* VMgO3 in Cmcm, (100) biaxial strain, ε = +0.8%: PBEsol+DMFT largest screened d-shell local moment in the paramagnetic phase 1.012 μ_B, largest instantaneous d-shell moment m_inst 1.586 μ_B
* InCoRuSc in F-43m: PBEsol+DMFT largest screened d-shell local moment in the paramagnetic phase 0.343 μ_B, largest instantaneous d-shell moment m_inst 1.451 μ_B, ratio of the quasiparticle effective mass to the band mass 1.357
* Nb2AlC2 in Immm: PBEsol+DMFT largest screened d-shell local moment in the paramagnetic phase 0.096 μ_B, largest instantaneous d-shell moment m_inst 1.690 μ_B, ratio of the quasiparticle effective mass to the band mass 1.077
* TiSeTe in P-3m1: PBEsol+DMFT largest screened d-shell local moment in the paramagnetic phase 0.110 μ_B, largest instantaneous d-shell moment m_inst 1.550 μ_B, ratio of the quasiparticle effective mass to the band mass 1.144
* ZrNiGe in P4/nmm: PBEsol+DMFT largest screened d-shell local moment in the paramagnetic phase 0.117 μ_B, largest instantaneous d-shell moment m_inst 1.006 μ_B, ratio of the quasiparticle effective mass to the band mass 1.309
* NbHf2N2 in R-3m: PBEsol+DMFT largest screened d-shell local moment in the paramagnetic phase 0.069 μ_B, largest instantaneous d-shell moment m_inst 1.605 μ_B, ratio of the quasiparticle effective mass to the band mass 1.036
* Mo2VS4 in C2/m: PBEsol+DMFT (remark: not the ground state) largest screened d-shell local moment in the paramagnetic phase 2.566 μ_B, largest instantaneous d-shell moment m_inst 2.841 μ_B
* NiZrO3 in R-3, +1.5% biaxial strain in the (10-10) plane, other dimensions held: PBEsol+DMFT largest screened d-shell local moment in the paramagnetic phase 1.891 μ_B, largest instantaneous d-shell moment m_inst 1.923 μ_B
* Ag2ZnTiTe4 in I-4: PBEsol+DMFT largest screened d-shell local moment in the paramagnetic phase 0.000 μ_B, largest instantaneous d-shell moment m_inst 1.549 μ_B
* WMoSe2Te2 in P3m1: PBEsol+DMFT largest screened d-shell local moment in the paramagnetic phase 0.000 μ_B, largest instantaneous d-shell moment m_inst 1.776 μ_B
* VGa in Cmmm: PBEsol+DMFT largest screened d-shell local moment in the paramagnetic phase 0.263 μ_B, largest instantaneous d-shell moment m_inst 1.848 μ_B, ratio of the quasiparticle effective mass to the band mass 1.350
* CoRu2Hf3 in P4/mmm: PBEsol+DMFT largest screened d-shell local moment in the paramagnetic phase 0.428 μ_B, largest instantaneous d-shell moment m_inst 1.488 μ_B, ratio of the quasiparticle effective mass to the band mass 1.404
* 1T-VSe2 in P-3m1, +1.5% shear strain between [1-100] and [11-20]: PBEsol+DMFT largest screened d-shell local moment in the paramagnetic phase 0.632 μ_B, largest instantaneous d-shell moment m_inst 1.929 μ_B, ratio of the quasiparticle effective mass to the band mass 1.608
* RhLaTe in F-43m, in the ScRhTe lattice: PBEsol+DMFT largest screened d-shell local moment in the paramagnetic phase 0.035 μ_B, largest instantaneous d-shell moment m_inst 1.122 μ_B
* L12 CoNi3 in Pm-3m, (001) biaxial strain, ε = +2.4%: PBEsol+DMFT largest screened d-shell local moment in the paramagnetic phase 1.450 μ_B, largest instantaneous d-shell moment m_inst 1.810 μ_B, ratio of the quasiparticle effective mass to the band mass 3.127
* Ti6N in P-31m: PBEsol+DMFT largest screened d-shell local moment in the paramagnetic phase 0.117 μ_B, largest instantaneous d-shell moment m_inst 1.635 μ_B, ratio of the quasiparticle effective mass to the band mass 1.240